[HSE06 hybrid DFT] BrMg2N (space group R-3m): calculated direct band gap = 3.35 eV
[r2SCAN+rVV10] AuGaSe2 (space group Ibam), orbitals: Au Ga Se: proportion of selenium p states at the top of the valence band of a free-standing single layer = 28 %, monolayer CBM Au(s) fraction = 0.0 %, Au d character at the conduction band minimum of the free-standing monolayer = 0.0 %, monolayer CBM Ga(s) fraction = 33 %, relative Ga-p weight at the conduction band edge of the isolated layer = 0.0 %, monolayer CBM Se(s) fraction = 0.0 %